DFT results

| Formula | Space group | Method | Result |
|---|---|---|---|
| rubidium thallium bismuth oxide (Rb2TlBiO3) | R3m | HSE06 with spin-orbit coupling | overall single-axis fraction of the CBM spin texture (HSE06) 50 %; difference between the minimum direct gap and the fundamental gap (HSE06+SOC) 0.00 eV; overall uniaxial spin fraction at the valence band maximum in HSE06 50 %; valley splitting energy at the top of the valence band with the HSE06 hybrid functional 0.000 meV |
| BaPH | R3m | HSE06 with spin-orbit coupling | overall single-axis fraction of the CBM spin texture (HSE06) 38 %; difference between the minimum direct gap and the fundamental gap (HSE06+SOC) 0.48 eV; valley splitting energy at the top of the valence band with the HSE06 hybrid functional 0.000 meV |
| Ag3PbSeI3 | R3m | HSE06 with spin-orbit coupling | overall single-axis fraction of the CBM spin texture (HSE06) 50 %; difference between the minimum direct gap and the fundamental gap (HSE06+SOC) 0.00 eV; valley splitting energy at the top of the valence band with the HSE06 hybrid functional 0.000 meV |